crystal; space group; system; theory; remark; result
tetragonal Al1 Be1 In1 Se4; I-4; neutral Al_{Be}, 56-atom host supercell; HSE06; -; "calculated widest band gap in the vicinity of the Fermi level 2.413 eV; calculated HOMO-LUMO gap 0.000 eV"
ScPd5As; P4/mmm; Al substituting for As, 1 in 4; r2SCAN; -; electronic density of states near the Fermi level (within about 0.4 eV) 0.197 states/eV per atom
Be4Sn4P6BiSb; P1; -; PBEsol; doubtful: it relaxed to a cell whose proportions differ from the given one's by over 8%; B_0 69 GPa
TiFe2Al5; I4/mmm; (100) surface, 7.8 Å film; HSE12s; -; net magnetic moment μ 0.7 μB per atom
orthorhombic Au1 Ca6 Cu11 Ga9 Mg3; C222; -; r2SCAN+SOC; -; electronic density of states near the Fermi level (within about 0.4 eV) 0.441 states/eV per atom
rhombohedral Co1 Fe3 Ta2; R-3m; neutral O_{i}, 24-atom host supercell; BEEF-vdW; -; "electronic density of states near the Fermi level (within about 0.4 eV) 1.202 states/eV per atom; spin polarization near the Fermi level -19.58 %; total magnetization of the cell 18.55 Bohr magnetons; largest atomic spin magnetic moment 1.775 Bohr magnetons"
Al4PAsSb2; P3m1; (11-20) surface, 6.2 Å film; PBEsol; -; E_surf 0.6 J/m2
Sr2Ag3In6; P31m; neutral Sr vacancy, 33-atom cell, from the pure elements; HSE06; doubtful: it includes the strain energy of another functional's geometry; ΔE_f 2.7 eV